Computed values

compound, symmetry, system, functional, ⟨ε⊥⟩ [%]
chalcopyrite GaCuS2, -, -2% axial strain in the [110] direction, HSE06, 0.566
CaIn2PbBr6, R3, -1.5% uniaxial strain along [0001], r2SCAN, 0.458
ordered Sn0.3Si0.7, I-4m2, +1.5% axial strain in the [110] direction, r2SCAN, -0.422
Pb2CdSnTe4, R3m, -1% uniaxial strain along [0001], r2SCAN, 0.335
Al2Ru, I4/mmm, +2.25% axial strain in the [001] direction, r2SCAN, -0.602
SrMg2P2, P-3m1, +1.6% uniaxial strain along [0001], r2SCAN, -0.283
ordered Cd0.25Zn0.75O, P-4m2, -1% axial strain in the [001] direction, HSE06, 0.447
TiAl3-type Pd3In, I4/mmm, +1.5% uniaxial strain along [110], r2SCAN, -0.570
rhombohedral perovskite AlLaO3, -, -1% axial strain in the [11-20] direction, r2SCAN, 0.278
In2Ga2PAs3, P3m1, +3.6% uniaxial strain along [0001], r2SCAN, -0.620
chalcopyrite SnZnAs2, I-42d, -0.8% axial strain in the [001] direction, HSE06, 0.252
ordered TiMoS2.5Te1.5, P3m1, +1.5% axial strain in the [1-100] direction, r2SCAN+D3(BJ), -0.471
MgCO3, P321, +1% uniaxial strain along [0001], r2SCAN, -0.169
chalcopyrite MgSiN2, -, +4.5% axial strain in the [110] direction, r2SCAN, -1.733
SiP, R3m, +3% uniaxial strain along [1-100], rev-vdW-DF2, -0.855
Ga3GdO6, R3, -2.4% axial strain in the [0001] direction, PBEsol, 0.546